Within r2SCAN+rVV10, a Ga atom (bonded to 3 N, and to O of the surface) of intact adsorbed Ga(NMe2)3 on amorphous InGaZnO4 with a surface OH density of 6.9 nm⁻² (θ = 0.86 nm⁻²) (remark: one small patch, and a learned potential made the glass; the surface is metastable, as it has a lower form; a bond of the surface opens) is found to have a min. Ga-N bond distance of 1.88 Å, a longest Ga–N bond of 2.00 Å, a d(Ga–O_surf) of 1.85 Å and a Δz above the uppermost heavy atom of the adsorbate-free surface of 1.2 Å.